DFT results

[r2SCAN+rVV10] CsIrHBr₆ (P1, #1): m*_DOS (electrons) = 11 mₑ, effective density of states at the conduction band edge at 300 K = 9.4e+20 cm⁻³, gap to the next-higher conduction band in the same spin channel = 1.75 eV, effective hole mass = 4.3 mₑ, valence band DOS mass = 3.4 mₑ, hole effective density of states (Nv) at 300 K = 1.6e+20 cm⁻³
[DFT (r2SCAN)] CaSc2Ni9 (R-3m) (remark: metallic, and in good metals electrons carry most of the heat): K/μ = 2.25, longitudinal sound velocity = 5.92 km s⁻¹, shear sound velocity = 3.13 km s⁻¹, mean sound velocity vm = 3.50 km s⁻¹, Debye characteristic temperature = 440 K, minimal lattice thermal conductivity (k_min) = 1.2 W m⁻¹ K⁻¹
[DFT (r2SCAN)] Ni₃VS₄ (P-43m, #215): volume per atom = 18.0 Å³/atom
[DFT (r2SCAN)] V12ZnAl3 (Pmmm): V-3d N(EF) per eV per V atom = 1.19, Zn-3d N(EF) per eV per Zn atom = 0.042, Al-3p N(EF) per eV per Al atom = 0.20